TiSe2 (P-31m), element: Mg by r2SCAN+rVV10 => average binding energy per Mg atom in the voids 2.35 eV, average magnesium insertion voltage 1.18 V, relative volume change on filling with magnesium 6.5 %, energy above competing phases after full Mg insertion 98 meV atom⁻¹